Formula & Space group & Method & Result & experiment \\
\hline
trigonal silver bismuth sulfide & #152 & r²SCAN & enthalpy of formation -0.3 eV per atom & AgBiS2 (phase not stated): formation enthalpy = -118.6 kJ/mol, or -0.3073 eV/atom (298 K, EMF) \\
monoclinic KFe4S5 & #12 & r²SCAN & maximum magnetic moment on an individual atom 3.11 Bohr magnetons; magnetization 0.00 T; energy by which FM order is favored over the best competing order -367 meV per magnetic atom & - \\
BOI & P63/m & GGA-PBE & theoretical density 2.60 g/cm³; energy relative to competing phases 13 meV/atom; cohesive energy 4.89 eV per atom & - \\
cubic Ti4Fe3Co9 & #221 & r²SCAN & enthalpy of formation -0.3 eV per atom & - \\
trigonal BaCa(SO4)2 & #164 & r²SCAN & theoretical density 3.22 g/cm³; energy relative to competing phases 37 meV/atom; cohesive energy 5.09 eV per atom & - \\
orthorhombic Y4C2Cl5 & #71 & r²SCAN+rVV10 & calculated electronic band gap 0.0 eV & - \\
orthorhombic Cs5Co2O7 & #64 & r²SCAN+U & mean atomic volume 24 Å^3/atom & - \\
Ba3ZrO5 & Cm & HSE & calculated minimum direct band gap 4.66 eV; theoretical density 5.87 g/cm³ & - \\